DFT results

PBEsol gives the band of the bend of OH bonded to Si (the lower in wavenumber of 2 such; 2 modes per cell) at the reacting site after the step O-H* + SiMe3(OEt) → O-SiMe2(OEt)* + CH4 on amorphous SiO2 surface with 4.1 OH groups per nm² (cell area 1.5 nm²) (remark: such values missed their lab check in r2SCAN+rVV10; one small patch, and a learned potential made the glass; the product may have lower forms) a harmonic wavenumber (intensity-weighted mean) of 1098 cm-1.